Simulation summary

Calculations on Sc,P co-doped antipolar orthorhombic Pbca Hf$_{0.5}$Zr$_{0.5}$O$_{2}$ with 3.12% Sc and 3.12% P on the cation sites (0 GPa, Hf$_{15}$Zr$_{15}$ScPO$_{64}$ quasirandom supercell, single configuration) with r2SCAN+rVV10 (remark: not checked against measurements) yield a ΔE relative to the polar Pca2_1 phase of -2.4 meV per formula unit.
Calculations on orthorhombic antipolar Hf$_{0.25}$Zr$_{0.75}$O$_{2}$ (space group No. 61, Pbca) containing gallium on 12.5% of its cation sites and charge-balancing oxygen vacancies on 3.12% of its O sites (0 GPa, Zr$_{21}$Hf$_{7}$Ga$_{4}$O$_{62}$ quasirandom supercell, single configuration) with DFT (r2SCAN) (remark: not checked against measurements; the polar phase is strongly distorted) yield a ΔE relative to the polar Pca2_1 phase of 26.2 meV per formula unit.
Calculations on Si,Ce co-doped antipolar orthorhombic Pbca ZrO$_{2}$ with 6.25% Si and 6.25% Ce on the cation sites (0 GPa, Zr$_{28}$Si$_{2}$Ce$_{2}$O$_{64}$ quasirandom supercell, single configuration) with DFT (PBEsol) (remark: not checked against measurements) yield a ΔE relative to the polar Pca2_1 phase of 8.2 meV per formula unit.
With DFT (r2SCAN), we obtain for Hf$_{0.75}$Zr$_{0.25}$O$_{2}$ (Pbcn, SG 60) with titanium at 3.12% of cation sites (0 GPa, Hf$_{23}$Zr$_{8}$TiO$_{64}$ quasirandom supercell, single configuration) (remark: not checked against measurements) a ΔE relative to the polar Pca2_1 phase of 23.7 meV per formula unit.
With DFT-LDA, we obtain for P42/nmc-phase HfO$_{2}$ whose cation sites are 6.25% Pr and whose O sites are 1.56% vacant, the vacancies compensating the dopant (0 GPa, Hf$_{30}$Pr$_{2}$O$_{63}$ quasirandom supercell, single configuration) (remark: the same calculation in r2SCAN+rVV10 missed its lab check; the tetragonal cell is distorted, and is tetragonal only on average) a ΔE relative to the polar Pca2_1 phase of 23.1 meV per formula unit.
With DFT-LDA, we obtain for tetragonal (P42/nmc) Hf0.5Zr0.5O2 with Al on 6.25% of the cation sites and W on 3.12% of the cation sites (stress-free, one quasi-random Zr15Hf14Al2WO64 cell) (remark: the same calculation in r2SCAN+rVV10 missed its lab check; the tetragonal cell is distorted, and is tetragonal only on average) a ΔE relative to the polar Pca2_1 phase of 6.8 meV per formula unit.
With DFT (PBEsol), we obtain for tetragonal P42/nmc ZrO$_{2}$ co-doped with Y on 3.12% of cation sites and H on 1.56% of anion sites (0 GPa, Zr$_{31}$YO$_{63}$H quasirandom supercell, single configuration) (remark: the same calculation in r2SCAN+rVV10 missed its lab check) a ΔE relative to the polar Pca2_1 phase of 23.4 meV per formula unit.
With r2SCAN+rVV10, we obtain for non-polar orthorhombic HfO$_{2}$ (space group Pbcn) co-doped with 12.5 cat.% Sc and 6.25 cat.% W (0 GPa, Hf$_{26}$Sc$_{4}$W$_{2}$O$_{64}$ quasirandom supercell, single configuration) (remark: not checked against measurements) a ΔE relative to the polar Pca2_1 phase of 33.1 meV per formula unit.
With DFT-LDA, we obtain for monoclinic (P21/c) HfO2 with Ca on 3.12% of the cation sites and W on 3.12% of the cation sites (stress-free, one quasi-random Hf30CaWO64 cell) (remark: not checked against measurements) a ΔE relative to the polar Pca2_1 phase of -44.6 meV per formula unit.
Calculations on non-polar orthorhombic Hf$_{0.5}$Zr$_{0.5}$O$_{2}$ (space group Pbcn) co-doped with 9.38 cat.% Sc and 9.38 cat.% V (0 GPa, Hf$_{13}$Zr$_{13}$Sc$_{3}$V$_{3}$O$_{64}$ quasirandom supercell, single configuration) with r2SCAN+rVV10 (remark: not checked against measurements) yield a ΔE relative to the polar Pca2_1 phase of 40.9 meV per formula unit.
With DFT (r2SCAN), we obtain for the antipolar Pbca phase of Hf$_{0.5}$Zr$_{0.5}$O$_{2}$ with 6.25% cation-site Al and 3.12% anion-site Cl substitution (0 GPa, Hf$_{15}$Zr$_{15}$Al$_{2}$O$_{62}$Cl$_{2}$ quasirandom supercell, single configuration) (remark: not checked against measurements) a ΔE relative to the polar Pca2_1 phase of 12.5 meV per formula unit.
Calculations on Hf$_{0.75}$Zr$_{0.25}$O$_{2}$ (Pbcn, SG 60) with germanium at 3.12% of cation sites (0 GPa, Hf$_{23}$Zr$_{8}$GeO$_{64}$ quasirandom supercell, single configuration) with DFT (r2SCAN) (remark: not checked against measurements) yield a ΔE relative to the polar Pca2_1 phase of 18.0 meV per formula unit.